First-principles data

B20 PtAl in P213, Nb substituting for Pt, 1 in 16 by r2SCAN -> lattice constant a 4.905 Å, mean distance from the doped site to its 7 nearest neighbours 2.741 Å, change in volume per atom 1.616 %
Ag3Ba5 in Fmmm, Cu_Ag (10-fold site), 1 in 12 by PBEsol -> lattice constant a 12.20 Å, lattice constant b 12.20 Å, lattice constant c 16.39 Å, mean distance from the doped site to its 10 nearest neighbours 3.717 Å, change in volume per atom -0.593 %
C15 NbCr2 in Fd-3m, Sn substituting for Cr, 1 in 16 by HSE06 -> density of states within about 0.4 eV of the Fermi level 0.584 states/eV per atom
LuFr3F6 in I4/m, neutral V_Fr (6-fold site), 30-atom cell by RS-DDH -> net spin moment of the cell 1 μB
Ga2InAs2Sb in Imm2, (100) slab, 8.4 Å film by PBEsol+D3 -> calculated band gap 0.9 eV
Bi2IrSc4 in I4/mcm, (100) slab, 11.0 Å film by SOGGA -> work function 3.8 eV
RbCl in R3m, S_Cl (site 2 of 2), 12.5% S by PBEsol -> net spin moment of the cell 1 μB
V2TiC in Cmcm, (010) slab, 13.0 Å film by r2SCAN -> surface energy 2.7 J/m2